First-principles data

Compound  Space group  Case  Functional  Remark  Substitution energy E_sub [eV]
SnGe3Si6  I-4m2  In substituting for Si (next to 2 Ge and 2 Si), 1 in 30  PBEsol  doubtful  0.70
Mn5Si3-type Y5Si3  -  point defect Ga_{Si}, 1/12 substitution  PET-MAD-S 1.6 (machine-learned potential)  -  0.48
chalcopyrite CdSiP2  -  point defect Cr_{Cd}, 1/10 substitution  MACE-MPA-0+D3(BJ) (machine-learned potential)  -  0.73
ZnMg2O3  P-3m1  point defect Ag_{Zn}, 1/4 substitution  PBEsol  -  3.66
SnBiAgS4  Imma  point defect Sb_{Sn}, 1/4 substitution  PBEsol  -  0.85
Ba3ScNb2O9  P-3m1  Cs substituting for Ba (site 2 of 2), 1 in 6  PBEsol  -  2.40
ReO3-type AlF3  -  point defect Ge_{Al}, 1/16 substitution  LDA  doubtful: it includes the strain energy of another functional's geometry  7.53
Sr5O4  I4/m  point defect W_{Sr} (5-fold site), 1/20 substitution  r2SCAN+D3(BJ)  -  6.00